DFT results

According to B2GP-PLYP-D3(BJ)//ωB97X-D3(BJ), the gas-phase dissociative ionization e⁻ + AsH2(OH) → AsH(OH)⁺ + H + 2 e⁻ (remark: not checked against measurements) has a 0 K thermochemical limit for the reaction of 11.11 eV. According to r²SCAN+rVV10, monoclinic (P21/c) Hf0.5Zr0.5O2 (clamped to the polar phase's (011) plane at +2% biaxial strain, in its own lowest orientation, one quasi-random Hf16Zr16O64 cell) has a mean Hf charge state from Bader partitioning, positive for electron loss of 2.72 e, a mean Zr charge state from Bader partitioning, positive for electron loss of 2.68 e and a mean O charge state from Bader partitioning, positive for electron loss of -1.35 e. At the DD-RSH-CAM level, Er$_{\mathrm{Zr}}$ in HZO [Cmmm, orthorhombic] (remark: a lower state may be missing; this method missed its lab check; 4f levels left out) shows a (-1/0) acceptor level above the valence band of 1.30 eV and a (-1/0) acceptor level below the conduction band of 5.15 eV. According to r²SCAN+rVV10, a single Cu adatom on Ti-substituted W(110) (Ti in 1/4 of the top layer) (remark: the added element's arrangement is assumed) has a distance to the closest W atom at the transition state for the easiest surface hop of 2.44 Å, a height above the topmost atom of the clean surface at the saddle point of the lowest-barrier hop of 1.94 Å, a Bader charge in the transition state (TS) of the easiest hop of -0.29 e and an absolute value of the Hirshfeld-projected spin moment on the adatom, easiest-hop TS of 0.00 μB. According to r2SCAN meta-GGA, Co substituting for Al at the (110) antiphase boundary in ruthenium aluminide [Pm-3m, cubic] (1/2[1-11] translation, with the structure then moved off ideal parallel to the fault plane) (remark: this method probably overstates the magnetism) has a nearest-neighbor distance of Co on the site nearest the fault plane of 2.545 Å, a shortest bond length of Co in the bulk-like region away from the fault of 2.554 Å and a relaxation volume Ω$_{rel}$ in the bulk-like region distant from the fault of -1.1 Å3. At the ωB97M-V//ωB97X-D3(BJ) level, the gas-phase abstraction Ru(CH2CHCHCH2)(PhEt) + H → Ru(cyclo[C(CH2CH2)CHCHCHCHCH])(CH2CHCHCH2) + H2 (PhEt: ethylbenzene) shows a transmission coefficient κ (Eckart tunneling, highest TS, 100 °C) of 3.7, a transmission coefficient κ (Eckart tunneling, highest TS, 200 °C) of 2.2, a transmission coefficient κ (Eckart tunneling, highest TS, 300 °C) of 1.7 and a transmission coefficient κ (Eckart tunneling, highest TS, 400 °C) of 1.5. According to LAK, RhScGe [Pnma, orthorhombic] (crystal structure from r2SCAN, cell edges b, a, c in order of increasing length) has a product of bulk resistivity and electron mean free path for current along a, with constant mean free path of 36.3 ×10⁻¹⁶ Ω m², a b-axis ρ₀λ figure of merit in the constant-mean-free-path approximation of 21.3 ×10⁻¹⁶ Ω m², a c-axis ρ₀λ figure of merit in the constant-mean-free-path approximation of 29.4 ×10⁻¹⁶ Ω m² and a ρ×λ figure of merit (constant mean free path, from the isotropic average of the conductivity tensor) of 27.7 ×10⁻¹⁶ Ω m². According to scalar-relativistic Hartree-Fock, a single gas-phase pair of neutral Y and In atoms (lowest-energy state found, zero impact parameter, as a function of c.m. collision energy) (remark: not checked against measurements) has a r$_{min}$(E = 1000 eV) of 0.693 Å and a r$_{min}$(E = 3000 eV) of 0.4876 Å.